gas-phase dissociation SiF3(SMe) → SiF3 + SMe by PBE0-D3(BJ)//ωB97X-D3(BJ) (remark: not checked against measurements) -> energy required to break the bond at T = 0 K 3.88 eV
gas-phase dissociation AsHMe → AsH + CH3 by PBE0-D3(BJ)//ωB97X-D3(BJ) (remark: not checked against measurements) -> energy required to break the bond at T = 0 K 2.51 eV
SiF3 + NH3 dissociation channel of the isolated SiF3(NH3) molecule by ωB97M-V//ωB97X-D3(BJ) (remark: not checked against measurements) -> energy required to break the bond at T = 0 K 0.46 eV
GaH + H2O dissociation channel of the isolated GaH(OH2) molecule by CCSD(T)//ωB97X-D3(BJ) (remark: not checked against measurements) -> energy required to break the bond at T = 0 K 0.23 eV
unimolecular decomposition of SbOF2(g) to SbOF(g) and F(g) by ωB97M-V//ωB97X-D3(BJ) (remark: not checked against measurements) -> energy required to break the bond at T = 0 K 3.07 eV
gas-phase dissociation RuCp(allyl)(CO) → RuCp(allyl) + CO by PBE0-D3(BJ)//ωB97X-D3(BJ) (remark: not checked against measurements) -> energy required to break the bond at T = 0 K 2.24 eV
unimolecular decomposition of GaCl2(OSiH3)(g) to GaCl(OSiH3)(g) and Cl(g) by r2SCAN-D4//ωB97X-D3(BJ) (remark: not checked against measurements) -> energy required to break the bond at T = 0 K 4.12 eV
the gas-phase dissociation ZnMe(OSiH3) → ZnMe + SiH3O by r2SCAN-D4//ωB97X-D3(BJ) (remark: not checked against measurements) -> energy required to break the bond at T = 0 K 4.49 eV
gas-phase dissociation guan → CH3CHNC(N(CH3)2)NCH(CH3)2 + CH3, parent molecule: the neutral radical of the N,N'-diisopropyl-2-dimethylamidoguanidinato ligand by B2GP-PLYP-D3(BJ)//ωB97X-D3(BJ) (remark: not checked against measurements) -> energy required to break the bond at T = 0 K 0.71 eV
gas-phase dissociation ZnMe2(NCMe) → ZnMe2 + MeCN, NCMe: acetonitrile by PBE0-D3(BJ)//ωB97X-D3(BJ) (remark: not checked against measurements) -> energy required to break the bond at T = 0 K 0.15 eV
the gas-phase dissociation Pd(PMe3) → Pd + PMe3 by B2GP-PLYP-D3(BJ)//ωB97X-D3(BJ) (remark: not checked against measurements) -> energy required to break the bond at T = 0 K 2.23 eV
gas-phase dissociation Hf(NMe2) → Hf + NMe2 by ωB97M-V//ωB97X-D3(BJ) (remark: not checked against measurements; an atom's spin-orbit lowering may be too small) -> energy required to break the bond at T = 0 K 3.87 eV
Mo(CO)2 + NO dissociation channel of the isolated Mo(CO)2(NO) molecule by B2GP-PLYP-D3(BJ)//ωB97X-D3(BJ) (remark: not checked against measurements; spin-contaminated; a ground state's spin is unsure) -> energy required to break the bond at T = 0 K 2.58 eV
gas-phase dissociation SiH2Me → SiHMe + H by ωB97M-V//ωB97X-D3(BJ) (remark: not checked against measurements) -> energy required to break the bond at T = 0 K 2.75 eV
gas-phase dissociation MoMeF3 → MoF3 + CH3 by r2SCAN-D4//ωB97X-D3(BJ) (remark: not checked against measurements) -> energy required to break the bond at T = 0 K 2.26 eV
the gas-phase dissociation InMe2(O2CH) → InMe(O2CH) + CH3 by r2SCAN-D4//ωB97X-D3(BJ) (remark: not checked against measurements) -> energy required to break the bond at T = 0 K 2.49 eV
gas-phase dissociation YCl3(OMe2) → YCl3 + Me2O by ωB97M-V//ωB97X-D3(BJ) (remark: not checked against measurements) -> energy required to break the bond at T = 0 K 1.43 eV
gas-phase dissociation MoCpH → MoCp + H by r2SCAN-D4//ωB97X-D3(BJ) (remark: not checked against measurements; a ground state's spin is unsure) -> energy required to break the bond at T = 0 K 2.98 eV
the gas-phase dissociation BH2(iPr) → BH(iPr) + H by ωB97M-V//ωB97X-D3(BJ) (remark: not checked against measurements) -> energy required to break the bond at T = 0 K 4.49 eV
gas-phase atomization of GaI to Ga + I by ωB97M-V//ωB97X-D3(BJ) (remark: not checked against measurements) -> energy required to break the bond at T = 0 K 3.34 eV
gas-phase dissociation SnMe2I → SnMeI + CH3 by PBE0-D3(BJ)//ωB97X-D3(BJ) (remark: not checked against measurements) -> energy required to break the bond at T = 0 K 1.42 eV
unimolecular decomposition of TiClBr2(g) to TiBr2(g) and Cl(g) by CCSD(T)//ωB97X-D3(BJ) (remark: not checked against measurements) -> energy required to break the bond at T = 0 K 4.50 eV
gas-phase dissociation InCl2(NMe3) → InCl(NMe3) + Cl by r2SCAN-D4//ωB97X-D3(BJ) (remark: not checked against measurements) -> energy required to break the bond at T = 0 K 2.57 eV
the gas-phase dissociation AsPhCl2 → AsPhCl + Cl by B2GP-PLYP-D3(BJ)//ωB97X-D3(BJ) (remark: not checked against measurements) -> energy required to break the bond at T = 0 K 3.21 eV
the gas-phase dissociation CH2Cl2 → CHCl2 + H by r2SCAN-D4//ωB97X-D3(BJ) (remark: not checked against measurements) -> energy required to break the bond at T = 0 K 3.80 eV
the gas-phase dissociation AlMe(OH) → AlMe + OH by B2GP-PLYP-D3(BJ)//ωB97X-D3(BJ) (remark: not checked against measurements) -> energy required to break the bond at T = 0 K 4.00 eV
GaH3 + C2H4 dissociation channel of the isolated GaH3(C2H4) molecule by PBE0-D3(BJ)//ωB97X-D3(BJ) (remark: not checked against measurements) -> energy required to break the bond at T = 0 K 0.39 eV
unimolecular decomposition of ClOF(g) to ClO(g) and F(g) by PBE0-D3(BJ)//ωB97X-D3(BJ) (remark: not checked against measurements) -> energy required to break the bond at T = 0 K 1.51 eV
the gas-phase dissociation NbOCl → NbCl + O by PBE0-D3(BJ)//ωB97X-D3(BJ) (remark: not checked against measurements) -> energy required to break the bond at T = 0 K 7.28 eV
unimolecular decomposition of CoO(OH)2(g) to Co(OH)2(g) and O(g) by ωB97M-V//ωB97X-D3(BJ) (remark: not checked against measurements; unsure, as CCSD(T) disagrees) -> energy required to break the bond at T = 0 K 1.92 eV
unimolecular decomposition of SiH2(OH2)(g) to SiH(OH2)(g) and H(g) by B2GP-PLYP-D3(BJ)//ωB97X-D3(BJ) (remark: not checked against measurements) -> energy required to break the bond at T = 0 K 3.20 eV
splitting of a free [TaF5]2 molecule into two separate TaF5 monomers by r2SCAN-D4//ωB97X-D3(BJ) (remark: not checked against measurements) -> energy required to break the bond at T = 0 K 1.13 eV